Computed values

Compound; Symmetry; Case; Theory; Computed minimum direct energy gap [eV]; m_h* (harmonic average over directions) [m₀]
monoclinic C6H4Br2O2S; Pc, no. 7; (001)-plane biaxial strain: -1%; HSE06+D3(BJ); 4.158; 3.967